First-principles data

| Compound | System | Theory | Remark | Result |
|---|---|---|---|---|
| surface reaction CH3CH2OH(ads) → CH2CH2OH(ads) + H(ads) on Ru(0001) precovered with 1.9 ethylcyclopentadienyl groups per nm² | 1.59 nm² cell | harmonic transition-state theory on r²SCAN+rVV10//rev-vdW-DF2 | the same calculation in rev-vdW-DF2 missed its lab check on clean surfaces' barriers | log10 of the forward rate constant in s⁻¹ at 200 °C 4.5; log10 of the forward rate constant in s⁻¹ at 300 °C 5.9; log10 of the forward rate constant in s⁻¹ at 400 °C 6.8; base-10 logarithm of the per-site reverse rate constant in s⁻¹ at 300 °C and unit coverages 2.9 |
| reaction MoF5* + Zn* → MoF4* + ZnF* on the Mo(110) surface | - | harmonic transition-state theory on RPBE//rev-vdW-DF2 | only an estimate, as no saddle converged | log10 of the forward rate constant in s⁻¹ at 200 °C, per site at unit coverages 5.1; log10 of the forward rate constant in s⁻¹ at 300 °C, per site at unit coverages 6.4; log10 of the forward rate constant in s⁻¹ at 400 °C, per site at unit coverages 7.3; base-10 logarithm of the per-site reverse rate constant in s⁻¹ at 300 °C and unit coverages 4.3 |